At the r²SCAN+rVV10 level, a shorted capacitor of tetragonal (P4mm) KNbO3 (001) between TiC(001) electrodes (16 cation planes thick, ending in NbO2 below and KO above, rock-salt TiC strained to fit the film, abrupt single-domain model, polarized toward the top interface, planes counted from the interface that the polarization points away from) (remark: not checked against measurements; the electrode is strained by up to 8.1%) shows an average Bader charge of the cations in cation plane 13 of 2.85 e, an average Bader charge of the cations in cation plane 14 of 0.83 e, an average Bader charge of the cations in cation plane 15 of 2.83 e and an average Bader charge of the cations in cation plane 16 of 0.80 e.